Task: estimate the BEEF-vdW result for CrAs (space group Pnma).
Answer: elastic modulus C33 125 GPa, elastic modulus C44 44.7 GPa and elastic modulus C66 94.3 GPa

Experimentally, Cu (Fm-3m) has a C44 of 75.1 GPa (A1, single crystal, 298 K, adiabatic) and a C66 of 75.2 GPa (single crystal).
Q: What does PBE+D3 give for Cu (space group Fm-3m, #225)?
A: The elastic modulus C33 is 210 GPa, the elastic modulus C44 is 98.8 GPa and the elastic modulus C66 is 98.8 GPa.

As measured, CaO (Fm-3m) has a C44 of 80.32 GPa (rock salt, 298 K, sound velocities).
Task: estimate the hybrid DFT (HSE06) result for B1 CaO.
Answer: elastic modulus C33 220 GPa, elastic modulus C44 81.0 GPa and elastic modulus C66 81.0 GPa

Task: estimate the DFT-PBEsol result for ilmenite FeTiO3.
Answer: elastic modulus C33 269 GPa, elastic modulus C44 45.2 GPa and elastic modulus C66 76.8 GPa